When NaCu₃TiS₄ (P4̄3m, no. 215) is calculated with DFT (r2SCAN), the principal EFG component V_zz at the S site is -5.24 ×10²¹ V/m², the η_Q(S) is 0.00, the S quadrupolar coupling magnitude is 8.80 MHz and the highest zero-field quadrupole resonance frequency of the S nuclei is 4.40 MHz.
When EuPtSn (Pnma, no. 62) is calculated with DFT (r2SCAN), the principal EFG component V_zz at the Eu site is 6.24 ×10²¹ V/m², the η_Q(Eu) is 0.27, the Eu quadrupolar coupling magnitude is 136 MHz, the highest zero-field quadrupole resonance frequency of the Eu nuclei is 40.3 MHz, the principal EFG component V_zz at the Sn site is 10.1 ×10²¹ V/m² and the η_Q(Sn) is 0.42.
We ran DFT (r2SCAN) on Sr₅Rh (Pmma, no. 51) and found that its principal EFG component V_zz at the Rh site is 2.52 ×10²¹ V/m² and its η_Q(Rh) is 0.16.
We ran DFT (r2SCAN) on MgRuGa (I4mm, no. 107) and found that its principal EFG component V_zz at the Mg site is -0.26 ×10²¹ V/m², its η_Q(Mg) is 0.00, its Mg quadrupolar coupling magnitude is 1.23 MHz, its highest zero-field quadrupole resonance frequency of the Mg nuclei is 0.369 MHz, its principal EFG component V_zz at the Ru site is 3.62 ×10²¹ V/m² and its η_Q(Ru) is 0.00.